When ordered In$_{0.25}$Ga$_{0.25}$Al$_{0.5}$P in Pmm2 is calculated with PET-MAD-S 1.6 (machine-learned potential), the formation enthalpy is -0.58 eV per atom.
When PbSnO3 in R-3c is calculated with RPA@r2SCAN (remark: doubtful: it includes the strain energy of another functional's geometry), the formation enthalpy is -1.62 eV per atom.
When elpasolite Cs$_2$NaLuF$_6$ is calculated with SG4, the formation enthalpy is -3.23 eV per atom.
When Mg2SeTe in R-3m is calculated with HSE06, the formation enthalpy is -1.15 eV per atom.
We ran HSE06 on Ag$_3$ScIn$_2$Te$_6$ in C2 and found that its formation enthalpy is -0.55 eV per atom.
We ran MS1 on SrPdTe in F-43m and found that its formation enthalpy is -1.03 eV per atom.
When LaScSe2 in R-3m is calculated with MS-B86bl, the formation enthalpy is -1.77 eV per atom.
When Cu$_3$VS$_4$ in P-43m is calculated with LDA, the formation enthalpy is -0.59 eV per atom.
When ordered Cd$_{0.5}$Hg$_{0.5}$C$_2$N$_2$Se$_{0.5}$S$_{1.5}$ in P1 is calculated with r2SCAN+D3(BJ)-ATM (remark: doubtful: it includes the strain energy of another functional's geometry), the formation enthalpy is 0.12 eV per atom.
We ran RPA@r2SCAN on alpha-NaFeO2-type SrHfN$_2$ in R-3m and found that its formation enthalpy is -1.51 eV per atom.
We ran rev-vdW-DF2 on GaBP2 in R3m and found that its formation enthalpy is -0.17 eV per atom.
When HfW$_3$B$_4$ in Pmm2 is calculated with LAK (remark: doubtful: it includes the strain energy of another functional's geometry), the formation enthalpy is -0.46 eV per atom.
When WReS$_3$Se in P3m1 is calculated with vdW-DF-cx (remark: doubtful: it includes the strain energy of another functional's geometry), the formation enthalpy is -0.62 eV per atom.
We ran r2SCAN+D3(BJ) on ordered Ga$_{0.375}$Al$_{0.625}$As$_{0.5}$Sb$_{0.5}$ in R3m (remark: doubtful: it includes the strain energy of another functional's geometry) and found that its formation enthalpy is -0.33 eV per atom.
We ran PET-OMat-S (machine-learned potential) on Sr$_2$CdBiSb in Cmc2$_1$ and found that its formation enthalpy is -0.77 eV per atom.
When Hf$_5$Hg in P4/mmm is calculated with TM, the formation enthalpy is -0.05 eV per atom.